Crystal & Symmetry & Theory & Result & expt. \\
\hline
NaAuF6 & R-3 & r²SCAN shifted to the HSE06 gap & refractive index in the long-wavelength limit 1.67; clamped-ion dielectric permittivity ε(∞) 2.80; RI at 589 nm 1.71; long-wavelength Δn 0.012; Δn(589 nm) 0.013; Abbe value 27 & - \\
CsZnMnCl5 & C2/c & r²SCAN+U+rVV10 shifted to the HSE06 gap & refractive index in the long-wavelength limit 1.72; clamped-ion dielectric permittivity ε(∞) 2.97; RI at 589 nm 1.75; long-wavelength Δn 0.027; Δn(589 nm) 0.029; Abbe value 40 & - \\
UVO5 & Pbcm & r²SCAN+U shifted to the HSE06 gap & refractive index in the long-wavelength limit 2.31; clamped-ion dielectric permittivity ε(∞) 5.35; RI at 589 nm 2.44; long-wavelength Δn 0.077; Δn(589 nm) 0.076; energy at which direct absorption first reaches 1 per micrometre 2.97 eV & - \\
RbKH2Br4 & I422 & r²SCAN+rVV10 shifted to the HSE06 gap & refractive index in the long-wavelength limit 1.73; clamped-ion dielectric permittivity ε(∞) 2.99; RI at 589 nm 1.76; long-wavelength Δn 0.168; Δn(589 nm) 0.184; Abbe value 33 & - \\
Cs2RbTlI4 & P2/m & r²SCAN+rVV10 shifted to the HSE06 gap & refractive index in the long-wavelength limit 1.84; clamped-ion dielectric permittivity ε(∞) 3.38; RI at 589 nm 1.90; long-wavelength Δn 0.011; Δn(589 nm) 0.014; Abbe value 20 & - \\
Mn3F8 & Cc & r²SCAN+U+rVV10 shifted to the HSE06 gap & refractive index in the long-wavelength limit 1.58; clamped-ion dielectric permittivity ε(∞) 2.49; RI at 589 nm 1.61; long-wavelength Δn 0.164; Δn(589 nm) 0.194; Abbe value 18 & - \\
Rb2Th2S5 & Cmce & r²SCAN+rVV10 shifted to the HSE06 gap & refractive index in the long-wavelength limit 2.36; clamped-ion dielectric permittivity ε(∞) 5.58; RI at 589 nm 2.52; long-wavelength Δn 0.216; Δn(589 nm) 0.303; energy at which direct absorption first reaches 1 per micrometre 3.07 eV & - \\
C6H11ClNO2Rh & P-1 & r²SCAN+rVV10 shifted to the HSE06 gap & refractive index in the long-wavelength limit 1.73; clamped-ion dielectric permittivity ε(∞) 2.99; RI at 589 nm 1.77; long-wavelength Δn 0.230; Δn(589 nm) 0.251; Abbe value 27 & - \\
RbZnScBr6 & P312 & r²SCAN+rVV10 shifted to the HSE06 gap & refractive index in the long-wavelength limit 1.83; clamped-ion dielectric permittivity ε(∞) 3.33; RI at 589 nm 1.87; long-wavelength Δn 0.035; Δn(589 nm) 0.045; Abbe value 23 & - \\
PbSn2I6 & R-3m & r²SCAN shifted to the HSE06 gap + spin-orbit coupling & refractive index in the long-wavelength limit 2.63; clamped-ion dielectric permittivity ε(∞) 6.91; RI at 589 nm 3.00; long-wavelength Δn 0.083; Δn(589 nm) 0.182; energy at which direct absorption first reaches 1 per micrometre 2.21 eV & - \\
cryolite (Na3AlF6) & - & r²SCAN shifted to the HSE06 gap & refractive index in the long-wavelength limit 1.34; clamped-ion dielectric permittivity ε(∞) 1.80; RI at 589 nm 1.34; long-wavelength Δn 0.001; Δn(589 nm) 0.001; Abbe value 130 & refractive index = 1.35 (at 5000 nm), size of the birefringence = 0.001 (cryolite, single crystal, at 589 nm) \\
Ac2NpPuN6 & P2_1/c & r²SCAN shifted to the HSE06 gap & refractive index in the long-wavelength limit 2.96; clamped-ion dielectric permittivity ε(∞) 8.77; RI at 589 nm 3.35; long-wavelength Δn 0.206; Δn(589 nm) 0.350; energy at which direct absorption first reaches 1 per micrometre 2.02 eV & - \\
K3Ca2WO6 & C2/m & r²SCAN+U shifted to the HSE06 gap & refractive index in the long-wavelength limit 1.93; clamped-ion dielectric permittivity ε(∞) 3.71; RI at 589 nm 1.92; long-wavelength Δn 0.066; Δn(589 nm) 0.090; energy at which direct absorption first reaches 1 per micrometre 1.92 eV & - \\
CsScCl4 & Pbcn & r²SCAN+rVV10 shifted to the HSE06 gap & refractive index in the long-wavelength limit 1.63; clamped-ion dielectric permittivity ε(∞) 2.65; RI at 589 nm 1.65; long-wavelength Δn 0.022; Δn(589 nm) 0.025; Abbe value 35 & - \\
TlAgSeCl6 & P312 & r²SCAN+rVV10 shifted to the HSE06 gap & refractive index in the long-wavelength limit 2.20; clamped-ion dielectric permittivity ε(∞) 4.83; RI at 589 nm 2.37; long-wavelength Δn 0.026; Δn(589 nm) 0.046; Abbe value 7.4 & - \\
Zn3In2Te6 & R3 & r²SCAN+rVV10 shifted to the HSE06 gap & refractive index in the long-wavelength limit 2.87; clamped-ion dielectric permittivity ε(∞) 8.26; RI at 589 nm 3.26; long-wavelength Δn 0.021; Δn(589 nm) 0.038; energy at which direct absorption first reaches 1 per micrometre 1.61 eV & - \\
LiBiCu2O4 & P4/nmm & r²SCAN shifted to the HSE06 gap & refractive index in the long-wavelength limit 2.28; clamped-ion dielectric permittivity ε(∞) 5.20; RI at 589 nm 2.41; long-wavelength Δn 0.261; Δn(589 nm) 0.349; Abbe value 11 & - \\
Ba2CeCu2Se5 & C2/m & r²SCAN+rVV10 shifted to the HSE06 gap & refractive index in the long-wavelength limit 2.82; clamped-ion dielectric permittivity ε(∞) 7.94; RI at 589 nm 2.80; long-wavelength Δn 0.440; Δn(589 nm) 0.187; energy at which direct absorption first reaches 1 per micrometre 1.32 eV & - \\
BaPr2ZnO5 & I4/mcm & r²SCAN shifted to the HSE06 gap & refractive index in the long-wavelength limit 2.04; clamped-ion dielectric permittivity ε(∞) 4.15; RI at 589 nm 2.08; long-wavelength Δn 0.018; Δn(589 nm) 0.020; Abbe value 37 & - \\
CuCrZrS4 & Imma & r²SCAN shifted to the HSE06 gap & refractive index in the long-wavelength limit 3.27; clamped-ion dielectric permittivity ε(∞) 10.7; RI at 589 nm 3.76; long-wavelength Δn 0.175; Δn(589 nm) 0.631; energy at which direct absorption first reaches 1 per micrometre 0.92 eV & - \\
K3Tb2BiTe6 & C2/m & r²SCAN+rVV10 shifted to the HSE06 gap & refractive index in the long-wavelength limit 2.70; clamped-ion dielectric permittivity ε(∞) 7.29; RI at 589 nm 3.07; long-wavelength Δn 0.226; Δn(589 nm) 0.387; Abbe value 5.0 & - \\
La2(HPO3)3·2H2O & P-1 & r²SCAN shifted to the HSE06 gap & refractive index in the long-wavelength limit 1.63; clamped-ion dielectric permittivity ε(∞) 2.65; RI at 589 nm 1.64; long-wavelength Δn 0.026; Δn(589 nm) 0.026; Abbe value 72 & - \\
C14H20MnN2O14 & P-1 & r²SCAN+U+rVV10 shifted to the HSE06 gap & refractive index in the long-wavelength limit 1.72; clamped-ion dielectric permittivity ε(∞) 2.97; RI at 589 nm 1.78; long-wavelength Δn 0.390; Δn(589 nm) 0.459; energy at which direct absorption first reaches 1 per micrometre 3.75 eV & - \\
KFe4(PO4)3 & P2_1/c & r²SCAN+U shifted to the HSE06 gap & refractive index in the long-wavelength limit 1.69; clamped-ion dielectric permittivity ε(∞) 2.85; RI at 589 nm 1.71; long-wavelength Δn 0.014; Δn(589 nm) 0.016; Abbe value 46 & - \\